r2SCAN+rVV10 gives PbGeSe3 [P2/m] a density of states within about 0.4 eV of the Fermi level of 0.444 states/eV per atom. GGA-PBEsol gives Cl_F in Rb2NbF6 [P-3m1] (1/18 substitution) a density of states within about 0.4 eV of the Fermi level of 0.886 states/eV per atom.